First-principles data

r²SCAN gives MnFe2B2 [P4/mbm] a density ρ of 7.00 g/cm^3, a decomposition energy (negative if stable) of 72 meV per atom, an atomisation energy per atom of 5.24 eV atom⁻¹ and a density of states at the Fermi level of 0.31 per eV per atom.